compound; space group; functional; remark; total magnetic moment per atom [μB/atom]
Co8FeTa3; C2/m, #12; r2SCAN; -; 0.54
Al9Ca3NaTe16; P1, #1; r2SCAN; -; 0.00
CsRbSi2; C2/c; r2SCAN+rVV10; -; 0.00
W3O11PF; P1, #1; HSE06+D3; -; 0.00
Be3HgBr6; R-3, #148; r2SCAN+rVV10; -; 0.00
TiLuSi; P4/nmm, #129; PBEsol; -; 0.00
stannite HgCu2SiTe4; I-42m, #121; r2SCAN; -; 0.00
Cu3Al2IrO6; C2/m; r2SCAN+U; -; 0.00
CsTe4; P2_1/c, #14; r2SCAN+rVV10; -; 0.00
Rb2WS4; C2/m; r2SCAN+rVV10; -; 0.00
W3Mg4TeO16; P2, #3; r2SCAN; -; 0.00
La3MgAlS7; P63; r2SCAN+rVV10; -; 0.00
Al2Pt2Co; I4/mmm, #139; r2SCAN; -; 0.00
Cu28SiO4; P-43m, #215; r2SCAN; -; 0.00
InTa4Se8; R3m; r2SCAN; the magnetic order is undecided; 0.08
Ti8Hf8C7N8; R-3m, #166; PBEsol; -; 0.00
Cd6GeTe8; F-43m, #216; r2SCAN+rVV10; -; 0.00
MgSc3Sb3Te; P4/mmm, #123; r2SCAN; -; 0.00
Al7CrO12; R-3; r2SCAN; -; 0.00
CoNi8Ge7Te8O48; P312, #149; r2SCAN+U; the magnetic order is undecided; 0.12
stibioclaudetite (SbAsO3); P2_1/c, #14; r2SCAN+D4; -; 0.00
Ti4Au2N3; P-3m1, #164; r2SCAN; -; 0.00
Sn5Pt2Pb3O20; Cmmm, #65; HSEsol; -; 0.00
Sn6Ni30CsTe12; Cmmm, #65; r2SCAN+rVV10; the magnetic order is undecided; 0.07
TiPb2O6; Pbcn, #60; r2SCAN+rVV10; -; 0.00
K2Sc6Te9; P-3m1; r2SCAN+rVV10; the magnetic order is undecided; 0.01
AgY2KO5; P4/mbm, #127; r2SCAN; -; 0.00
Pd3Ti2Ta2O12; C2/m; r2SCAN+U; -; 0.00
GaNdSrO4; Pnma, #62; r2SCAN; 4f moments left out; 0.00
Cu2SrBaTeSeF2; P4/nmm, #129; HSE06; -; 0.00
Ba2Zr9C6Bi4; R-3; r2SCAN; the magnetic order is undecided; 0.07
Nd4Si4O5N6; P2_13, #198; r2SCAN; 4f moments left out; 0.00